Simulation summary

harmonic transition-state theory on rev-vdW-DF2 gives the elementary step Co(CH₂CCH₂)(CO)* + * → Co(CO)* + CH₂CCH₂* on Co(0001) (remark: this method missed its lab check on barriers; a ligand is bound by another atom than usual; the program warned about an electronic state; the saddle has no imaginary mode on a rigid slab) a log10 k_b (s⁻¹ per site, unit coverages) at 300 °C of 11.9.
harmonic transition-state theory on RPBE//rev-vdW-DF2 gives decomposition of adsorbed SiClCH₂CHCH₂ to adsorbed CH₂CHCH₂ and adsorbed SiCl on Co/Si-terminated CoSi₂(110) (remark: a lower minimum than the products' lies just after the saddle) a log10 k_b (s⁻¹ per site, unit coverages) at 300 °C of 2.0.
harmonic transition-state theory on r2SCAN+rVV10//rev-vdW-DF2 gives the reaction Ni(PF3)* → Ni* + PF3* on Al-terminated Ni2Al3(10-11) (remark: the same calculation in rev-vdW-DF2 missed its lab check on barriers; an adsorbate has partly split; the barrier may be too low, as DFT didn't follow the whole path; an earlier saddle may be higher) a log10 k_b (s⁻¹ per site, unit coverages) at 300 °C of 3.6.
harmonic transition-state theory on r2SCAN+rVV10//rev-vdW-DF2 gives fluorine-assisted abstraction CH₃OH* + F* → CH₃O* + HF* on Rh(111) precovered with 9.9 F per nm² (1.01 nm² cell) (remark: the same calculation in rev-vdW-DF2 missed its lab check on clean surfaces' barriers; an adsorbed state may be short-lived; the slab's lower magnetic state isn't used) a log10 k_b (s⁻¹ per site, unit coverages) at 300 °C of 2.0.